Simulation summary

| Compound | Case | Functional | Remark | Result |
|---|---|---|---|---|
| RuCp2 adsorbed on fluorinated α-Al2O3(0001), with 5.1 terminal F and 5.1 bridging F per nm² | coverage 0.73 per nm², intact | r2SCAN+rVV10 | not checked against measurements; a bond of the surface opens | adsorption energy, negative when adsorption is favourable -1.22 eV |
| SiCl4 adsorbed on Si-terminated PtSi(011) (axes b < a < c) precovered with 3.8 CH2CHCH2 per nm² | 1.58 nm² cell | RPBE//rev-vdW-DF2 | the same calculation in rev-vdW-DF2 missed its lab check on clean surfaces | surface binding energy of the adsorbate, Eb (negative if bound) 0.34 eV; weakening of adsorption relative to the clean surface (positive if weaker) 0.10 eV |
| SiH3(NMe2) adsorbed on hydroxylated MgO(111), with 13.1 bridging OH per nm² | coverage 1.09 per nm², intact | RPBE-D3//r2SCAN+rVV10 | not checked against measurements | adsorption energy, negative when adsorption is favourable -0.55 eV |
| SiMe3(NMe2) adsorbed on GaAs(100)-(2×2), ending in As-S pairs | coverage 0.78 per nm², intact | HSE06-D3//r2SCAN+rVV10 | not checked against measurements | adsorption energy, negative when adsorption is favourable -0.81 eV |
| MeOH adsorbed on AlN(10-10), with one OH on each top Al and one H on each top N | coverage 1.08 per nm², intact | HSE06-D3//r2SCAN+rVV10 | not checked against measurements; the surface is metastable, as it has a lower form | adsorption energy, negative when adsorption is favourable -0.67 eV |
| SiH3Cl on Si-terminated NbSi2(10-12) with 7.8 preadsorbed CH3O per nm² | 1.53 nm² cell | optB88-vdW//rev-vdW-DF2 | the same calculation in rev-vdW-DF2 missed its lab check on clean surfaces; the surface itself rearranges; an adsorbed state may be short-lived; it may split as it lands | surface binding energy of the adsorbate, Eb (negative if bound) -0.33 eV |
| iPrOH adsorbed on bare Pd(111) | coverage 0.95 per nm², intact | rev-vdW-DF2 | the same calculation in r2SCAN+rVV10 missed its lab check | adsorption energy, negative when adsorption is favourable -0.74 eV |
| acetylacetone (enol) adsorbed on bare IrO2(110) | coverage 0.83 per nm², intact | r2SCAN+rVV10 | this method missed its lab check; the thin slab distorts; at best metastable, as a reacted form is lower in r2SCAN+rVV10 | adsorption energy, negative when adsorption is favourable -3.63 eV |